| Compound | Symmetry | Theory | Main peak position of the TDDFT energy-loss function [eV] |
|---|---|---|---|
| Rb2LiYCl6 | Fm-3m | time-dependent LDA | 21.8 |
| AlLiS2 | Pmc21 | time-dependent LDA | 17.7 |
| RbSi2P3 | P-4m2 | time-dependent LDA | 18.4 |
| RaZnCl4 | I41/a | time-dependent LDA | 22.3 |
| Al2EuLa2O7 | I4/mmm | time-dependent LDA | 31.3 |
| MgBeCl4 | I-4 | time-dependent LDA | 20.3 |
| BePtIrCr | P4mm | time-dependent r2SCAN | 29.0 |
| MnCl2 | P42/mnm | time-dependent LDA | 21.9 |
| SiCl4 | I41/amd | time-dependent LDA | 20.6 |
| Li2MgGeS4 | Pmn21 | time-dependent r2SCAN | 17.8 |
| UBe16C9 | R-3m | time-dependent r2SCAN | 22.6 |
| MgLi2SiS4 | Pmn21 | time-dependent LDA | 17.6 |
| CN | Pnnm | time-dependent LDA | 32.9 |
| B1 TiC | - | time-dependent r2SCAN | 23.8 |
| RbPCl6 | R-3m | time-dependent LDA | 23.3 |
| Ir15Mo3Li2 | C2/m | time-dependent r2SCAN | 30.7 |